Calculated properties

According to r²SCAN+rVV10, the band of the O-H stretch of OH bonded to Hf and Si (one mode per cell) at the reacting site after the step Hf-O-H* + SiH(NMe2)3 → Hf-O-SiH(NMe2)2* + HNMe2 (earlier: HfCl4 binds at O-H and loses Cl as HCl, then H2O replaces the grafted group's Cl with OH, releasing HCl (three times)) on α-cristobalite SiO2(101) with 4.9 single silanols per nm² (1.6 nm² cell) (remark: such values missed their lab check in r2SCAN+rVV10; the product may have lower forms) has a ν̃_harm of 3690 cm-1, a ν_anh (Morse estimate) of 3499 cm-1 and a harmonic frequency with H replaced by D of 2686 cm-1.